Ag$_2$AuSn$_5$P$_6$ in Cm
functional: derived from AMSET without the carriers' screening of phonons (r2SCAN's bands fitted to HSE06's, with spin-orbit coupling), and from the phonons' Boltzmann equation (r2SCAN)
maximum n-type thermoelectric figure of merit at 900 K (κ$_L$ scaled from 300 K): 4.16

TlCuHfS$_3$ in Cmcm, temperature: 300
functional: derived from AMSET without the carriers' screening of phonons (r2SCAN's bands fitted to HSE06's, with spin-orbit coupling), and from the phonons' Boltzmann equation (r2SCAN)
maximum n-type thermoelectric figure of merit at 900 K (κ$_L$ scaled from 300 K): 1.70

ordered Mg$_3$As$_{1.5}$P$_{0.5}$ in P4$_2$/nmc
functional: derived from AMSET without the carriers' screening of phonons (r2SCAN's bands fitted to HSE06's, with spin-orbit coupling), and from the phonons' Boltzmann equation (r2SCAN+rVV10)
maximum n-type thermoelectric figure of merit at 900 K (κ$_L$ scaled from 300 K): 0.38

SrLa2C6 in P21/c, temperature: 300
functional: derived from AMSET without the carriers' screening of phonons (r2SCAN's bands fitted to HSE06's, with spin-orbit coupling), and from the phonons' Boltzmann equation (r2SCAN)
maximum n-type thermoelectric figure of merit at 900 K (κ$_L$ scaled from 300 K): 0.73

Mg$_5$Bi$_2$Sb$_8$ in I4$_1$22, temperature: 300
functional: derived from AMSET without the carriers' screening of phonons (r2SCAN's bands fitted to HSE06's, with spin-orbit coupling), and from the phonons' Boltzmann equation (r2SCAN+rVV10)
maximum n-type thermoelectric figure of merit at 900 K (κ$_L$ scaled from 300 K): 2.72

PbCu2O2 in C2/c, temperature: 300
functional: derived from AMSET without the carriers' screening of phonons (r2SCAN's bands fitted to HSE06's, with spin-orbit coupling), and from the phonons' Boltzmann equation (r2SCAN+U)
maximum n-type thermoelectric figure of merit at 900 K (κ$_L$ scaled from 300 K): 0.43

ordered Mg$_{0.125}$Cd$_{0.875}$Te$_2$ in P$\bar{1}$, temperature: 300
functional: derived from AMSET without the carriers' screening of phonons (r2SCAN's bands fitted to HSE06's, with spin-orbit coupling), and from the phonons' Boltzmann equation (r2SCAN+rVV10)
maximum n-type thermoelectric figure of merit at 900 K (κ$_L$ scaled from 300 K): 2.08

BaCu$_2$O$_4$ in I4$_1$/a, temperature: 300
functional: derived from AMSET without the carriers' screening of phonons (r2SCAN's bands fitted to HSE06's, with spin-orbit coupling), and from the phonons' Boltzmann equation (r2SCAN)
maximum n-type thermoelectric figure of merit at 900 K (κ$_L$ scaled from 300 K): 0.19

Sn$_3$SeS$_2$ in Pnma, temperature: 300
functional: derived from AMSET without the carriers' screening of phonons (r2SCAN's bands fitted to HSE06's, with spin-orbit coupling), and from the phonons' Boltzmann equation (r2SCAN+rVV10)
maximum n-type thermoelectric figure of merit at 900 K (κ$_L$ scaled from 300 K): 1.26

ordered W$_{0.5}$Mo$_{0.5}$Te$_2$ in P$\bar{6}$m2, temperature: 300
functional: derived from AMSET without the carriers' screening of phonons (r2SCAN's bands fitted to HSE06's, with spin-orbit coupling), and from the phonons' Boltzmann equation (r2SCAN+rVV10)
maximum n-type thermoelectric figure of merit at 900 K (κ$_L$ scaled from 300 K): 0.8

sulvanite-type copper tantalum telluride, temperature: 300
functional: derived from AMSET without the carriers' screening of phonons (r2SCAN's bands fitted to HSE06's, with spin-orbit coupling), and from the phonons' Boltzmann equation (r2SCAN)
maximum n-type thermoelectric figure of merit at 900 K (κ$_L$ scaled from 300 K): 1.60

Sr$_3$BN$_3$ in P4/mmm, temperature: 300
functional: derived from AMSET without the carriers' screening of phonons (r2SCAN's bands fitted to HSE06's, with spin-orbit coupling), and from the phonons' Boltzmann equation (r2SCAN)
maximum n-type thermoelectric figure of merit at 900 K (κ$_L$ scaled from 300 K): 0.14

silicon telluride in P1, temperature: 300
functional: derived from AMSET without the carriers' screening of phonons (r2SCAN's bands fitted to HSE06's, with spin-orbit coupling), and from the phonons' Boltzmann equation (r2SCAN+rVV10)
maximum n-type thermoelectric figure of merit at 900 K (κ$_L$ scaled from 300 K): 0.9

scheelite-type PbWO4 in I41/a, temperature: 300
functional: derived from AMSET without the carriers' screening of phonons (r2SCAN's bands fitted to HSE06's, with spin-orbit coupling), and from the phonons' Boltzmann equation (r2SCAN+U)
maximum n-type thermoelectric figure of merit at 900 K (κ$_L$ scaled from 300 K): 0.51

Na6LaBi3 in R-3m, temperature: 300
functional: derived from AMSET without the carriers' screening of phonons (r2SCAN's bands fitted to HSE06's, with spin-orbit coupling), and from the phonons' Boltzmann equation (r2SCAN)
maximum n-type thermoelectric figure of merit at 900 K (κ$_L$ scaled from 300 K): 1.40